BiVO4(010) [C2/c] with a KAlF4(001) [P4/mbm] overlayer by r²SCAN+rVV10 → work of separation W_sep 0.269 J m-2, d_min (film–substrate) 2.79 angstrom, interface dipole Δ -0.547 eV
PtGe/SiGe(110) by r²SCAN with HSE06 band edges → Schottky barrier height for electrons 1.08 eV, Schottky barrier height for holes -0.0454 eV
AgRu on amorphous HfO2 by r²SCAN with HSE06 band edges (remark: a learned potential made the glass; doubtful) → Schottky barrier height for holes 3.82 eV
Sr3V2O8(0001) [R-3m] grown on ScAl3N4(010) [Cm] [wurtzite (11-20)] by r²SCAN+rVV10 with HSE06 band edges → valence band step from the substrate to the film -2.03 eV, conduction band step from the substrate to the film -1.84 eV